First-principles data

Calculations on the reaction Si2H6(g) + H* → Si2H5* + H2(g) (exchange with a surface group; the molecule's Si atom gives one of its own H atoms to the leaving group, and takes the surface's) at a surface Si atom on H-covered Si(001)-2×1 (lateral cell area of 2.36 nm²) with r2SCAN+rVV10 yield a d(Si-Si) of the new bond, product of 2.35 Å and a d_Si-H (new bond, final state) of 1.49 Å. Calculations on Ti(CH₃CH(CH₂)CH₃)(CH₃)Cl₂* + H* → Ti(CH₃)Cl₂* + CH₃CH(CH₃)CH₃* on the Al-terminated Al₃Ti(110) surface with r2SCAN+rVV10//rev-vdW-DF2 (remark: this method puts whole depositions too far uphill; may include the slab's own magnetism) yield a reaction energy at infinite separation of the adsorbed species of -0.45 eV. With LAK on r2SCAN geometries, we obtain for an H atom (neighbours In at 1.99 Å (which has 4 O), In at 2.00 Å (5 O); nearest O at 2.48 and 2.65 Å) at interstitial H (charge -1; as H on metal; nearest metals In at 2.0 Å, In at 2.0 Å, Zn at 2.4 Å, Zn at 2.9 Å and In at 3.1 Å) in reduced-density amorphous InGaZnO₄ (ρ = 5.53 g cm⁻³) (remark: such values missed their lab check, which had only other elements; a learned potential made the glass; usually not the lowest form at this charge) a ²H quadrupole coupling constant C_Q of 0.030 MHz and a quadrupolar asymmetry parameter η_Q of 0.86. With harmonic transition-state theory on RPBE//rev-vdW-DF2, we obtain for the reaction Ir(cod)(Cp)* → Ir(Cp)* + cod* on Ir(211) (cod: 1,5-cyclooctadiene) (remark: a lower path, on which other bonds change too, may exist; only an estimate, as no saddle converged) a log10 k_fwd (s⁻¹) at 200 °C of -20.1, a log10 k_fwd (s⁻¹) at 300 °C of -14.0, a log10 k_fwd (s⁻¹) at 400 °C of -9.6, a log10 of the reverse rate coefficient in s⁻¹ per surface site at 300 °C, for unit coverages of the reacting species of -41.5 and a base-10 logarithm of the reactive sticking coefficient at 300 °C of -33.3. With rev-vdW-DF2, we obtain for solid Zr(C5H4SiMe3)(C7H7) (C5H4SiMe3 has SMILES C[Si](C)(C)c1cc[cH-]c1, C7H7 has SMILES C1=CC=C[CH-]C=C1) (molecular crystal, space group P21/c, 4 formula units per primitive cell) a Zr-C bond length (avg.) of 2.416 Å, a shortest intermolecular C···H distance of 2.57 Å, a shortest intermolecular hydrogen–hydrogen contact distance of 2.24 Å and a shortest intermolecular carbon–carbon contact distance of 3.48 Å. Calculations on the gas-phase reaction Ta(CH2SiMe3)Cl4 → TaCl4 + CH2SiMe3 with ωB97M-V//PBE0-D3(BJ) yield a bond dissociation enthalpy at 298 K of 242.2 kJ/mol, a ΔG_rxn at 298 K and 1 bar of 178 kJ/mol, a ΔG_rxn at 500 K and 1 bar of 133 kJ/mol and a ΔG_rxn at 700 K and 1 bar of 89 kJ/mol. Calculations on substitutional technetium in Ge (at the measured lattice, charge -1, atom: Ge with 1 Tc at 2.38 Å and 3 Ge at 2.46 Å, 2.4 Å from the defect) with HSE06 ΔSCF on r2SCAN geometries (remark: such values missed their lab check; one k-point can split like atoms by about 0.3 eV) yield a Ge 2p XPS chemical shift relative to the defect-free host of -0.77 eV. With ωB97M-V//r2SCAN+rVV10, we obtain for the reaction Mo(cht)(CO)3 → Mo(cht)(CO)2* + CO (Mo(cht)(CO)3 = tricarbonyl(cycloheptatriene)molybdenum) at a full inhibitor layer of bis(dimethylamino)dimethylsilane (bound by SiMe2(NMe2)2 + H* → SiC4H12N* + C2H7N; 2.1 per nm²), less one molecule per cell, on non-crystalline SiO₂ with 4.1 surface OH groups per square nanometer (slab cell with a surface area of 1.45 nm²) (remark: not checked against measurements; one patch of a glass that a learned potential made; the reference layer relaxed to a lower form; the separated products may be too high; the slab has a lower form) a reaction energy including product desorption, relative to the separated reactants of 0.94 eV.